## polar orthorhombic (Pca21) ZrO2 with Sn on 6.25% of the cation sites, (001) film, +2% biaxial strain, Zr30Sn2O64 SQS cell, homogeneous polarization switching with polar and spacer layers interchanged
r²SCAN results
remark: the same calculation in r2SCAN+rVV10 missed its lab check; real films switch at far lower fields
theoretical intrinsic coercivity from the steepest slope of the polarization-reversal path, forward: 23.8 MV/cm
homogeneous-switching coercive field from the path's steepest slope, backward: 29.7 MV/cm

## alpha-quartz SiO2 (space group P3221), Ag on Si's site, net spin 0 μB at charge -1 and 1 μB at charge -2
r²SCAN results
ΔQ (-1/-2): 8.50 amu^½ Å
maximum ionic displacement between the -1 and -2 charge states: 0.59 Å

## reaction TaHCp2(NH)* → TaHCp2* + NH* on N-terminated ε-TaN(10-11)
r2SCAN+rVV10//rev-vdW-DF2 results
remark: this method puts whole depositions too far uphill; an adsorbate's ring lies on the surface, and has nearly left its metal
ΔEr (each adsorbed species calculated separately): -0.43 eV

## 1,3-cyclohexadiene adsorbed on Rh(111) precovered with 3.0 PF3 per nm², 1.01 nm² cell, chd: 1,3-cyclohexadiene
rev-vdW-DF2 results
remark: this method missed its lab check on clean surfaces
energy of adsorption (negative = exothermic): -2.30 eV
adsorption energy relative to that on the clean surface (positive = destabilized): 0.10 eV

## ferroelectric orthorhombic HfO2, C(O)–F(O), charge +2, spin 1/2, on the O site with 3 Hf at a mean 2.10 Å and the O site with 3 Hf at a mean 2.10 Å, about C1 symmetry, nucleus: Hf with 7 O at 2.04 to 2.21 Å and 1 C at 2.85 Å, 2.85 Å from the atom with the most spin
HSE06 results
remark: the electron may be partly the host's own; the isotropic part lacks core polarization
¹⁷⁷Hf A-tensor eigenvalue of smallest magnitude: 5.61 MHz
intermediate-magnitude principal value of the ¹⁷⁷Hf hyperfine tensor: 5.94 MHz
¹⁷⁷Hf A-tensor eigenvalue of largest magnitude: 9.28 MHz

## Rh atom inserted into amorphous GeO2, for q = +1, averaged over cells with only the lowest-energy site of each counted
r²SCAN results
remark: a learned potential made the glass
Bader charge of Rh: 0.73 e
net magnetic moment (spin): 1 μ_B

## nitrided 4H-SiC/SiO2 stack with (0001) and (000-1) interfaces, Si atom (bonded to 1 H at 1.46 Å, 2 O at 1.62 to 1.65 Å and 1 N at 1.72 Å; bonded to the added H; 1.8 Å into the amorphous SiO2 from the interface at the Si face (0001) of 4H-SiC) at an O vacancy with added 2 H (charge 0; 1.3 Å into the amorphous SiO2 from the interface at the Si face (0001) of 4H-SiC) in a stack
HSE06 ΔSCF results
remark: atoms' shifts narrowly missed their lab check; one small model of the interface; the frozen core made Si's shifts 12% too large in test molecules; includes this model's interface dipole
Si 2p CLS vs. the mean BE inside defect-free 4H-SiC: 1.26 eV

## monoclinic ZrO2 (space group P21/c), Mn on Zr's site, charge +1, spin 2, about C1 symmetry, nucleus: O with 1 Mn at 1.83 Å and 2 Zr at 2.13 to 2.20 Å, 1.83 Å from the atom with the most spin
r2SCAN on HSE06 geometries results
remark: in a test radical the isotropic part was over 25% off the all-electron value
a_iso(¹⁷O): -6.05 MHz
anisotropic part b of the ¹⁷O hyperfine interaction (A∥ = a_iso + 2b): -5.86 MHz

## single Ni atom adsorbed on Cu(100) at a biaxial strain of −1.5%
RPBE results
remark: the same calculation in r2SCAN+rVV10 missed its lab check on metal adatoms
adatom adsorption energy, E_ads = E(slab+atom) − E(slab) − E(atom): -2.944 eV

## clean Re(0001), ordered monolayer of the carboxylic acid C19H38O2 (R-COOH → RCOO* + ½ H2, R = octadecyl), 4.36 × 10¹⁴ molecules/cm², 2 per cell
optB88-vdW on rev-vdW-DF2 geometries results
remark: not checked against measurements; noisy by about 0.05 eV
substrate workfunction (WF) before SAM deposition: 5.26 eV

## polar orthorhombic ZrO2 (space group 29) with cation-site La at 12.5% and compensating O vacancies on 3.12% of the O sublattice, (001) film with εxx = εyy = 0% in the film plane, one Zr28La4O62 SQS supercell, all polar units switched together via the tetragonal phase
HSE06 on r2SCAN+rVV10 geometries results
remark: not checked against measurements; the polar phase is strongly distorted; the tetragonal structure is distorted; the reversed state isn't stable
barrier for reaching the tetragonal structure: 8.3 meV per formula unit

## reaction of OH⁻(aq) with the low-k SiOCH model cluster Si(CH3)(OH)2-OSiH3 that cleaves the Si–O bond, 1 M etchant, 2 more waters treated explicitly, associative channel
r2SCAN-D4/SMD//B3LYP-D4 results
remark: this method missed its lab check
Gibbs free energy barrier at 25 °C (largest rise from the reactants or any preceding minimum): 54.1 kJ mol⁻¹
per-bond log10 TST rate (rate in s⁻¹) for 1 M etchant at T = 25 °C: 3.3

## Si0.5Ge0.5(100)-(2×1) slab with every dimer atom bonded to a single F, etch step (*GeF)(*Si)2SiF + F(g) → (*Si)2SiF2 + *GeF• (F• breaking the Si-Ge dimer bond, from the Si side), initial-state d(Si–F) = 1.59 Å, d(Si–Si) = 2.35, 2.36 Å, d(Si–Ge) = 2.47 Å, 1.22 nm² surface cell
r2SCAN+rVV10 results
remark: this method missed its lab check on barriers; no saddle was found; one random arrangement of the alloy; semilocal DFT tends to lower or remove radicals' barriers
activation barrier relative to the initial state: 0.00 eV

## amorphous In-Ga-Zn oxide (In:Ga:Zn = 1:1:4), Ga atom (bonded to 4 O at 1.84 to 1.90 Å), defect-free, quenched sample 6
r²SCAN results
remark: such values missed their lab check; a learned potential made the glass
gallium-71 quadrupolar coupling C_Q: 16.4 MHz
quadrupolar asymmetry parameter ηQ: 0.63

## amorphous oxide with a metal composition of In:Ga:Zn = 10:1:1, O atom (bonded to 2 In and 1 Zn; to 3 In and 1 Zn without the defect; 3.50 Å from the defect) at an O vacancy (charge +2; the missing O was bonded to 2 In and 2 Zn; nearest metals Zn at 2.2 Å, In at 2.3 Å, In at 2.5 Å, Zn at 2.5 Å and In at 3.4 Å)
HSE06 on r2SCAN geometries results
remark: such values missed their lab check; a learned potential made the glass
¹⁷O QCC (C_Q): 4.32 MHz

## surface reaction CH3CHCH* → CH2CHCH* + H* over η2-CuAl(001) (Al/Cu termination, b < c < a setting)
harmonic transition-state theory on rev-vdW-DF2 results
remark: this method missed its lab check on barriers
log10 kf(200 °C) in s⁻¹: 2.4
log10 kf(300 °C) in s⁻¹: 4.1
log10 kf(400 °C) in s⁻¹: 5.3
log10 of the reverse rate constant in s⁻¹ at 300 °C, per site at unit coverages: 3.4